{"formula": "theta-Al2O3", "case": "point defect Si_Al, Al sublattice position coordinated by 4 O atoms, mean separation 1.77 Å, total spin magnetization 1 μB (charge state 0), 0 μB (charge state -1)", "xc": "r2SCAN meta-GGA", "remark": "one charge is never the lowest (negative U); such energies were too low in their lab check", "vertical photoionization energy for electron emission from charge state -1 [eV]": 2.07, "vertical PL energy, valence band hole captured by the defect at q = -1 [eV]": 3.50}
{"formula": "α-quartz SiO2", "sg": "P3221", "case": "C on O's site next to Sn on Si's site, in its lowest form at each charge", "xc": "DD-r²SCAN", "remark": "the supercell may bias an open shell's anisotropy; not checked against measurements", "strain derivative of the defect formation energy, dE_f/dε, for biaxial tension in the (001) plane, q = -1, EF at the VBM [meV/%]": -111, "strain derivative of the defect formation energy for uniaxial stress along [100] (tensile strain positive), charge state -1, EF at the VBM, minimum over defect orientations [meV/%]": -86, "max ∂E_form/∂ε for [100] uniaxial stress, tension positive, maximum taken over orientations, charge state q = -1, εF = VBM [meV/%]": -14}
{"formula": "zinc-blende GaP", "case": "point defect Sb_Ga, overall spin moment 0 μB when the defect charge is +2, 1 μB when it is +1", "xc": "DD-r²SCAN", "remark": "such values missed their lab check", "vertical emission energy for radiative capture of an electron by the defect in charge state +2 [eV]": 1.05, "vertical photoionization energy for electron emission from charge state +1 [eV]": 1.60, "vertical PL energy, valence band hole captured by the defect at q = +1 [eV]": 0.75, "vertical photoionisation energy for hole release from charge state +2 [eV]": 1.31}
{"formula": "c-BN", "case": "point defect B_N, overall spin moment 0 μB when the defect charge is +4, 1 μB when it is +3", "xc": "DD-r²SCAN", "remark": "one charge is never the lowest (negative U); an unsure charge correction; such barriers missed their lab check, and real ones can be far lower", "Marcus-theory energy barrier to electron capture, initial charge +4 [eV]": 1.98, "classical hole-capture energy barrier from the crossing of the configuration-coordinate curves, initial charge +3 [eV]": 0.10, "activation barrier for capture of a hole at charge +3, Marcus model [eV]": 0.07}
{"formula": "amorphous multicomponent oxide with In, Ga and Zn cations in a mole ratio of 4:2:3", "case": "O atom (neighbours Ga at 1.83 Å (which has 3 O), In at 2.11 Å (6 O), In at 2.14 Å (4 O); 2.7 Å from the defect) at an O vacancy with one H 3.5 Å away (charge 0; as H on metal; the missing O was bonded to 1 In, 1 Ga and 2 Zn; the metals nearest to the vacant site are In at 1.7 Å, In at 2.2 Å, In at 2.3 Å, Zn at 2.9 Å and Ga at 3.4 Å)", "xc": "r2SCAN meta-GGA", "remark": "a learned potential made the glass; this form is never the stable one in HSE06", "spin-up minus spin-down s-electron count in the atomic PAW sphere [electrons]": 0.004, "spin-up minus spin-down p occupancy of the atom's PAW sphere [electrons]": 0.036}
{"formula": "Si0.5Ge0.5(100)-(2×1):H (one H per dimer atom)", "case": "etch step (*Ge)GeH3 + *Ge-H → *Ge + *Ge + GeH4(g) (GeH4 leaving, with a neighbour's H; once the site has reacted with 2 H2), simulation cell of 1.22 nm²", "xc": "r²SCAN+rVV10", "remark": "not checked against measurements; may include the relief of strain in an etched pit; one random arrangement of the alloy", "energy of reaction to the adsorbed products, before desorption [eV]": 1.15}
{"formula": "SiCl4* → SiCl3* + Cl* on Si-terminated tetragonal MoSi2(112) with 16.9 preadsorbed Si atoms/nm²", "case": "in-plane cell area 1.24 nm²", "xc": "harmonic transition-state theory on optB88-vdW//rev-vdW-DF2", "remark": "the same calculation in rev-vdW-DF2 missed its lab check on clean surfaces' barriers; the surface itself rearranges; the layer rearranges into a lower form than its reference; the layer has a lower arrangement that the search missed; counts from the reactant's rearranged layer; DFT didn't follow the whole path; may be too fast, as any rise to the separated fragments isn't counted", "log10 of the rate constant of the forward reaction in s⁻¹ at 200 °C": 7.8, "log10 of the rate constant of the forward reaction in s⁻¹ at 300 °C": 8.6, "log10 of the rate constant of the forward reaction in s⁻¹ at 400 °C": 9.1}
{"formula": "3C-SiC", "sg": "F-43m", "case": "Mn on Si's site, net spin 4 μB at charge -1 and 5 μB at charge -2", "xc": "HSE06 hybrid DFT", "generalized coordinate change ΔQ, charge states -1/-2 [amu^½ Å]": 0.79, "maximum displacement of any atom between the q = -1 and q = -2 geometries [angstrom]": 0.07}
{"formula": "hydroxyl-covered m-HfO2(-111) with terminal OH at 2.3/nm², bridging OH at 2.3/nm² and H2O at 2.3/nm²", "case": "N atom (in C8H26N4Zr; bonded to 2 C and Zr; one of 2 alike) of reacted Zr(NMe2)4 (turned into C8H26N4Zr (with H2 from the slab, on O)), areal coverage of 0.76 per square nanometer", "xc": "r²SCAN ΔSCF on r²SCAN+rVV10 geometries", "remark": "its lab check passed, but had no case like this; other products may be lower", "binding energy Eb of the nitrogen 1s level with respect to the vacuum level of the surface without adsorbates (calibrated to one measured line) [eV]": 403.47}
{"formula": "amorphous InGaZnO4", "case": "one Ar atom, at one cell's lowest site, centred 2.1 Å from the nearest atom of the undisturbed glass, closest contact Ar to O 2.70 Å", "xc": "rev-vdW-DF2 on r²SCAN+rVV10 geometries", "remark": "not checked against measurements; a learned potential made the glass; bonds of the glass change", "incorporation energy relative to the isolated gas species (negative if bound) [eV]": 1.90}
{"formula": "otherwise clean Ge(001)-2×1 having one Ga atom as dimer partner of the first atom", "case": "reaction Cl* + H* → HCl(g) (recombinative desorption) at neighbouring atoms of two dimers in one row (Ge-Cl and Ge-H), A = 2.56 nm² per surface cell", "xc": "transition-state theory on r²SCAN+rVV10", "remark": "this method missed its lab check on barriers; the saddle may be that of another motion", "log10 of k in 1/s for the activated step at a temperature of 300 °C": -2.5, "log10 of k in 1/s for the activated step at a temperature of 400 °C": 0.0, "log10 of k in 1/s for the activated step at a temperature of 500 °C": 1.8}
{"formula": "clean rutile SnO2(110) surface", "case": "etch step *OH + *OH → *O + H2O(g) (H2O forming from OH and a neighbouring OH; once the site has reacted with 2 HCl), simulation cell of 1.29 nm²", "xc": "HSE06-D3(BJ)//r²SCAN+rVV10", "remark": "sensitive to the slab's thickness; the initial surface may have a lower form", "calculated band gap of the thin slab before the reaction step, including surface states [eV]": 2.44, "HOMO level of the slab before the etch step (E_vac = 0) [eV]": -8.68, "LUMO level of the slab before the etch step (E_vac = 0) [eV]": -6.24}
{"formula": "amorphous multicomponent oxide with In, Ga and Zn cations in a mole ratio of 5:1:6", "case": "In atom (neighbours O at 2.03, 2.03 and 2.10 Å; H at 1.73 Å; nearest metal Zn at 3.25 Å; 1.73 Å from the defect) at an O vacancy holding one H (charge +1; as H on metal; the missing O was bonded to 2 In and 2 Zn; nearest metals Zn at 2.0 Å, In at 2.1 Å, In at 2.1 Å, Ga at 3.7 Å and Ga at 3.7 Å)", "xc": "r2SCAN meta-GGA", "remark": "such values missed their lab check, which had only other elements; a learned potential made the glass; includes a lasting rearrangement of the glass", "QCC C_Q for In-115 [MHz]": -272, "electric-field-gradient (EFG) asymmetry η": 0.79}
{"formula": "breaking of the Ge-Si bond in a cluster model of SiGe, GeH2(SiH3)-SiH3, on reaction with HF in the aqueous phase", "case": "microsolvated by 4 additional H2O, c(etchant) = 1 mol/L, direct path without an adduct", "xc": "LC-ωPBE-D3(BJ)/SMD//B3LYP-D4", "remark": "this method missed its lab check; ωB97M-V's barriers for Ge and SiGe are far above those from measured etch rates", "ΔG‡(25 °C, largest rise from reactants or any earlier minimum) [kJ/mol]": 180.2, "base-10 logarithm of the per-bond Eyring rate in s⁻¹ at 25 °C and an etchant concentration of 1 mol L⁻¹": -18.8}
{"formula": "gas-phase ligand exchange Rh(hfac)(CO)2 + SiH2I2 → RhI(CO)2 + SiH2IOC(CF3)(CHC(CF3)(O))", "case": "hfac: hexafluoroacetylacetonate", "xc": "transition-state theory with Eckart tunneling on PBE0-D3(BJ)//ωB97X-D3(BJ)", "remark": "not checked against measurements", "common logarithm of the high-pressure limiting rate coefficient in cm³ molecule⁻¹ s⁻¹ at 100 °C": -25.9, "common logarithm of the high-pressure limiting rate coefficient in cm³ molecule⁻¹ s⁻¹ at 200 °C": -23.9, "common logarithm of the high-pressure limiting rate coefficient in cm³ molecule⁻¹ s⁻¹ at 300 °C": -22.5, "common logarithm of the high-pressure limiting rate coefficient in cm³ molecule⁻¹ s⁻¹ at 400 °C": -21.6}
{"formula": "aqueous-phase Si–O bond breaking in the Si(OH)3-OB(OH)2 borosilicate-glass cluster model by two molecules of HF", "case": "associative route in 1 M pre-associated etchant with 3 extra explicit solvent waters", "xc": "ωB97M-V/SMD//B3LYP-D4", "remark": "this method missed its lab check", "gas-phase electronic contribution to ΔG‡ at 25 °C [kJ/mol]": -9.5, "contribution of implicit solvation to the free energy of activation at 25 °C [kJ/mol]": -3.7, "ZPE contribution to ΔG‡ at 25 °C [kJ/mol]": 11.9, "thermal enthalpy contribution to the Gibbs free energy of activation at 25 °C [kJ/mol]": -4.9, "−TΔS‡ at 25 °C [kJ/mol]": 64.4}
{"formula": "amorphous multicomponent oxide with In, Ga and Zn cations in a mole ratio of 3:2:1", "case": "Ga atom (bonded to 4 O; 3.76 Å from the defect) at interstitial H (charge -1; as H on metal; nearest metals Zn at 1.7 Å, In at 1.8 Å, In at 2.6 Å, In at 3.3 Å and Ga at 3.7 Å)", "xc": "r2SCAN meta-GGA", "remark": "such values missed their lab check; a learned potential made the glass; usually not the lowest form at this charge", "NQCC C_Q for Ga-71 [MHz]": 13.3, "electric-field-gradient (EFG) asymmetry η": 0.45}
{"formula": "pristine (100) face of ZrN", "case": "ordered monolayer of the thiol C10H5F17S (R-SH → RS* + ½ H2, R = 1H,1H,2H,2H-perfluorodecyl), 3.18 molecules/nm², 2 per cell", "xc": "rev-vdW-DF2", "remark": "this kind of calculation missed its lab check; such changes were mostly too negative", "work function change upon coating [eV]": 2.05}
{"formula": "clean Ge(111)-(2×2) with adatoms", "case": "reaction B(CH3)3(g) → B(CH3)2* + CH3* (dissociative adsorption; B(CH3)2 goes to the Ge rest atom and CH3 to the Ge adatom) at an adatom and the nearest rest atom (bare Ge and bare Ge), A = 1.66 nm² per surface cell", "xc": "RPBE//r²SCAN+rVV10", "remark": "r2SCAN+rVV10 missed its lab check on barriers", "ΔE‡ (from the adsorbed state) [eV]": 1.21, "TS energy vs. separated reactants [eV]": 1.61, "activation energy of the reverse reaction [eV]": 1.32, "Ea,overall (largest energy increase from any state to a later one) [eV]": 1.61}
{"formula": "amorphous In-Ga-Zn oxide (In:Ga:Zn = 3:1:2)", "case": "O atom (neighbours Ga at 1.83 Å (which has 4 O), In at 2.11 Å (5 O), Zn at 2.18 Å (4 O), In at 2.33 Å (6 O); 1.65 Å from the defect) at an O vacancy (charge +2; the missing O was bonded to 1 In, 2 Ga and 1 Zn; nearest metals Zn at 2.2 Å, Ga at 2.3 Å, Ga at 2.4 Å, In at 2.5 Å and Zn at 3.4 Å), 1 eV broadening, energy scale calibrated to ZnO's measured peak", "xc": "r²SCAN with a full core hole", "remark": "such values missed their lab check; a learned potential made the glass", "O K-edge absorption onset at a cross section of 0.25 Mb [eV]": 532.20, "O K-edge XAS centroid (528–548 eV) [eV]": 538.38, "O K-edge XAS peak position (1st of 3 peaks) [eV]": 534.7, "O K-edge XAS peak position (peak 2 of 3) [eV]": 537.0, "O K-edge XAS peak energy E_peak (3rd of 3) [eV]": 543.7}
{"formula": "RhSi", "sg": "Pnma, no. 62", "case": "Sb diffusion via vacancies, substitutional on the Si site, paired with a Si vacancy, b < a < c setting", "xc": "r2SCAN meta-GGA", "Bader charge of Sb in the lowest-energy configuration [e]": 0.55, "m_Sb, lowest-energy state [μ_B]": 0, "relaxation volume Ω_rel of the lowest-energy state [Å3]": 5.0, "d_min(Sb-Rh) in the lowest-energy configuration [angstrom]": 2.51, "d_min(Sb-Si) in the lowest-energy configuration [angstrom]": 2.70}
{"formula": "Hf2Si2O5N2 in the amorphous state", "case": "reaction Si-O + H2 → Si-H + H-O of one molecule with one Si-O bond, for one 1.66 Å bond taken as typical, between an attacked Si with 2 O and 2 N nearest neighbours and a leaving O with 1 Si and 2 Hf at 92° and 97° to the bond", "xc": "transition-state theory on r²SCAN+rVV10", "remark": "not checked against measurements; a learned potential made the glass; other bonds change too; may be several orders of magnitude too high; the search is unsure in glasses with a metal; the highest of 2 saddles; no tunnelling or back reaction", "decadic logarithm of the rate coefficient in s⁻¹ for a molecule in the site neighbouring the bond at 25 °C": -23.5, "log10 of the rate in s⁻¹, normalized per bond, at the equilibrium gas loading for 1 bar and 25 °C": -46.8}
{"formula": "amorphous multicomponent oxide with In, Ga and Zn cations in a mole ratio of 2:1:1", "case": "nearest metal to an H on metal at an O vacancy holding one H (charge +1)", "xc": "HSE06 on r²SCAN geometries", "remark": "such values missed their lab check; a learned potential made the glass; some sites include a lasting rearrangement of the glass", "average absolute value of e²qQ/h (C_Q) for ⁶⁷Zn at 7 such sites occupied by zinc [MHz]": 21.8, "minimum magnitude of the ⁶⁷Zn quadrupolar coupling constant C_Q over 7 sites where that atom is Zn [MHz]": 16.3, "maximum magnitude of the ⁶⁷Zn quadrupolar coupling constant C_Q over 7 sites where that atom is Zn [MHz]": 33.2, "site-to-site variation in the absolute ⁶⁷Zn quadrupole coupling constant C_Q (1σ, 7 zinc sites) [MHz]": 5.5, "magnitude of the ⁶⁷Zn quadrupole coupling constant C_Q (e²qQ/h), mean of 4 sites bonded to 3 O and 1 H [MHz]": 18.6, "magnitude of the ⁶⁷Zn quadrupole coupling constant C_Q (e²qQ/h), mean of 3 sites bonded to 4 O and 1 H [MHz]": 26.1}
{"formula": "alpha-quartz GeO2", "sg": "P3_121, no. 152", "case": "point defect Y_Ge, charge +1, spin 1, about C1 symmetry, nucleus: O with 1 Ge at 1.70 Å and 1 Y at 2.01 Å, 3.03 Å from the atom with the most spin", "xc": "r²SCAN on HSE06 geometries", "remark": "a lower, rearranged state exists; the ground state is unsure", "¹⁷O NQCC [MHz]": -4.88, "spin density integrated over the atom's Voronoi cell [electrons]": 0.044}